First-principles data

With DFT-PBEsol, we obtain for Ba3NiNb2O9 [P-3m1] (-0.75% uniaxial strain along [11-20]) (remark: doubtful) a mean electron effective mass of 1.01 electron masses.

Calculations on CaPbTl2Se2Br2 [R3m] with r²SCAN+rVV10 yield a mean electron effective mass of 0.53 electron masses.